cubic Mo$_3$Al (space group Pm$\bar{3}$n), K solute, chemical potentials bounded by the elemental phases or spontaneous vacancy formation, competing compounds not considered | optB86b-vdW on r2SCAN geometries (remark: the same calculation in r2SCAN missed its lab check) | activation energy for Mo-vacancy-mediated diffusion at equilibrium under Mo-rich conditions, referenced to the most stable site: 5.26 eV | Q (V_Mo mechanism, equilibrium, Al-rich, from the most stable site): 4.96 eV
orthorhombic MoN (space group Pnma), Hf solute, chemical potentials bounded by the elemental phases or spontaneous vacancy formation, competing compounds not considered | optB86b-vdW on r2SCAN geometries (remark: the same calculation in r2SCAN missed its lab check; the perfect host can distort, which makes this less sure; this route is in doubt) | activation energy for Mo-vacancy-mediated diffusion at equilibrium under Mo-rich conditions, referenced to the most stable site: 3.86 eV | Q (V_Mo mechanism, equilibrium, N-rich, from the most stable site): 2.78 eV